V2OTe2 (I4/mmm) / r2SCAN+rVV10 / density: 5.81 g/cm³ / energy above competing phases: 38 meV/atom / cohesive energy: 4.80 eV/atom / states at Fermi level: 0.50 per eV per atom
PdSnI6 (P-31c) / r2SCAN+rVV10 / density: 5.79 g/cm³ / energy above competing phases: 123 meV/atom / cohesive energy: 2.31 eV/atom / states at Fermi level: 0.30 per eV per atom
Hg2MnI6 (C2/m) / r2SCAN+U+rVV10 / density: 6.08 g/cm³ / energy above competing phases: 13 meV/atom
AlICl6 (P21) / r2SCAN+rVV10 / density: 2.68 g/cm³ / energy above competing phases: 9 meV/atom / cohesive energy: 2.73 eV/atom; vs experiment: AlICl6 (monoclinic): density = 2.64 g/cm³ (single crystal, X-ray density, single-crystal X-ray diffraction)
Ho3Mg3PdIn2H3 (P-62m) / r²SCAN / density: 7.01 g/cm³ / states at Fermi level: 0.186 per eV per atom
Na3MgMnO5 (Cm) / r²SCAN / density: 3.48 g/cm³ / energy above competing phases: 212 meV/atom / cohesive energy: 4.10 eV/atom
ZrRh2Zn (Fm-3m) / r²SCAN / density: 9.81 g/cm³ / energy above competing phases: -98 meV/atom / cohesive energy: 5.34 eV/atom / states at Fermi level: 0.19 per eV per atom
LiZnP (P63mc) / r²SCAN / density: 3.82 g/cm³ / energy above competing phases: 42 meV/atom / cohesive energy: 2.76 eV/atom
KGaH2 (Cmcm) / r²SCAN / density: 2.56 g/cm³ / energy above competing phases: -49 meV/atom / cohesive energy: 2.40 eV/atom
SrSnN2 (R-3m) / r2SCAN+rVV10 / density: 6.80 g/cm³ / cohesive energy: 4.26 eV/atom
Ni6BeSi2 (P-62m) / PBE / density: 7.32 g/cm³ / cohesive energy: 5.05 eV/atom / states at Fermi level: 0.70 per eV per atom
Mg4ZnO5 (C2/m) / r²SCAN / density: 4.30 g/cm³ / energy above competing phases: 18 meV/atom / cohesive energy: 4.94 eV/atom